DFT results

At the HISS level, Al2SiTe [I-42d] shows a theoretical smallest direct gap of 1.820 eV and a hole mass (harmonic mean over directions) of 0.274 m_e. According to DFT (r2SCAN), LiRbGeF6(11-20) [P312] (t_film = 5.2 Å) has a theoretical smallest direct gap of 7.250 eV. At the HSE06+D3(BJ) level, a 2D sheet of ordered Hf0.6Zr0.4SSe [Cm] (1-layer) shows a theoretical smallest direct gap of 1.478 eV. According to HISS, RbSbF3Br(010) [P-1] (t_film = 20.4 Å) has a theoretical smallest direct gap of 5.315 eV. According to HSE12s, a sheet of ZrSnSe4 [Cmc21] (1 layer) has a theoretical smallest direct gap of 1.533 eV. At the DFT-LDA level, the (11-20) surface of SrBeAsH [P3m1] (7.9 Å film) shows a theoretical smallest direct gap of 1.560 eV. At the HISS level, Cu2SiTe3(010) [Cc] (t_film = 18.7 Å) shows a theoretical smallest direct gap of 1.074 eV. At the hybrid DFT (HSE06) level, LiBa2AgP2 [P-6m2] shows a theoretical smallest direct gap of 1.362 eV and a hole mass (harmonic mean over directions) of 0.203 m_e. According to hybrid DFT (HSE06), a (001) slab of MgBaS2 (about 9 Å thick, orientation given in the ordered crystal's axes, with calcium in place of the outermost barium) has a theoretical smallest direct gap of 3.205 eV. At the hybrid DFT (HSE06) level, the (010) surface of InGaS2 [P21/m] (11.0 Å film) shows a theoretical smallest direct gap of 2.211 eV. At the HISS+SOC level, Sr2OTe(110) [Cmcm] (t_film = 16.2 Å) shows a theoretical smallest direct gap of 2.559 eV. According to r²SCAN+D3(BJ), Cd2MgS3 [Cmc21] has a theoretical smallest direct gap of 2.454 eV.